Formula & Space group & Method & Result \\
\hline
Bi$_{2}$SnSe$_{4}$ (bismuth tin selenide) & Cmcm & r2SCAN+rVV10 & selenium 4p occupation number per atom 4.6; occupied Se 4p band center relative to the valence band maximum -2.32 eV \\
BaAuAl$_{2}$Ge (barium gold aluminum germanide) & I4mm & r2SCAN & germanium 4s occupation number per atom 1.5; normalized first moment of the occupied Ge 4s projected density of states about E$_{F}$ -8.46 eV; germanium 4p occupation number per atom 3.3; normalized first moment of the occupied Ge 4p projected density of states about E$_{F}$ -2.82 eV \\